Calculated properties

bare Pt(111), surface Pt atom (bonded to 9 Pt, and to As of the adsorbate; 0.1 Å above the adsorbate-free surface's top heavy atom; one of 2 alike) beside reacted AsH3 (split into As (on Pt) and 3 × H (on Pt)), coverage 0.94 per nm² by r2SCAN ΔSCF on r2SCAN+rVV10 geometries (remark: its lab check passed, but had no case like this; other products may be lower) -> Pt 4f7/2 binding energy (referenced to the Fermi level, calibrated to one measured line) 71.40 eV, ΔBE(Pt 4f7/2) vs. the substrate peak 0.34 eV, initial-state component of the Pt 4f7/2 binding energy shift with respect to the substrate line 0.03 eV, final-state (screening) contribution to the Pt 4f7/2 binding energy shift from the substrate line 0.31 eV